DFT results

## GaB2N2P (I-4m2, No. 119), at 9 GPa
DFT-LDA results
calculated Eg (direct): 0.941 eV

## BaCaAg2As2 (P-3m1, No. 164), -1% biaxial strain in the (11-20) plane
DFT (PBEsol) results
volume per atom: 24 Å³/atom

## sulfur (P3_221, No. 154), +1.5% uniaxial strain along [0001], other dimensions held
HSE06+D3 results
softest optical mode frequency at q = 0 (negative if unstable): 18.14 cm-1

## Cs3O4F (I4/mmm, No. 139)
MS-B86bl results
formation enthalpy: -1.1 eV/atom

## Sc4GaN5 (Immm), on the lattice of Sc4InN5
HISS results
calculated Eg (direct): 2.470 eV

## Ba3LaO4 (C2/m, No. 12)
MACE-MPA-0 (machine-learned potential) results
formation enthalpy: -2.7 eV/atom

## Al4PAs3 (I-42m, No. 121)
DFT (PBEsol) results
remark: without LO-TO splitting
maximum zone-center phonon frequency (no LO-TO splitting): 403 cm-1

## CuAgS4O10 (P-1, No. 2), on the lattice of CuAgSe4O10
r²SCAN+D3(BJ) results
remark: without LO-TO splitting
maximum zone-center phonon frequency (no LO-TO splitting): 1081 cm-1

## AlBN2 (P-4m2, No. 115)
PET-OMAD-S (machine-learned potential) results
volume per atom: 8 Å³/atom

## LaCS (C2/m, No. 12)
DFT (PBEsol) results
εs: 17

## nitinol (Pnma, No. 62)
HSE06 hybrid DFT results
formation enthalpy: -0.4 eV/atom
experimental value: TiNi (phase not stated): formation enthalpy -67.8 kJ/mol, or -0.35135 eV/atom (298 K)

## Zr3TiP2Se4 (Pm, No. 6)
DFT-LDA results
D(E) averaged from about 0.4 eV below to about 0.4 eV above EF: 0.382 states/eV per atom